When a (1 1 0) slab of La9Ga4 (space group #87) (film thickness 8.6 Å) is calculated with HSE (remark: doubtful: it includes the strain energy of another functional's geometry), the surface energy is 0.98 J/m2.
When Br_I (site 2 of 4) in CdI3 (space group #5) (1 of 36 replaced) is calculated with r²SCAN, the substitution energy is 0.08 eV.
When the (110) surface of Ga2SiS (space group I-42d) (9.8 Å film) is calculated with GGA-PBEsol, the theoretical smallest direct gap is 0.920 eV.
We ran BEEF-vdW on Vac_Ni^{×} (site 2 of 2) in LiNiF3 (space group #148) (40-site supercell) and found that its net spin moment of the cell is 0.001 μB and its largest spin moment on one atom is 1.658 μB.